Simulation summary

compound & case & method & remark & length of the shortest silicon–bromine bond [angstrom] & longest Si–Br bond length [angstrom] & distance from adsorbate Si to the bonded surface O atom [angstrom] & vertical position with respect to the top non-H surface atom prior to adsorption [angstrom] \\
\hline
bare monoclinic HfO2(-111) & Si atom (in Br3Si; bonded to 3 Br, and to O of the surface) of reacted SiBr4 (split into Br3Si (on Hf and O) and Br (on Hf)), coverage 0.76 per nm² & r²SCAN+rVV10 & other products may be lower & 2.18 & 2.23 & 1.59 & 1.6 \\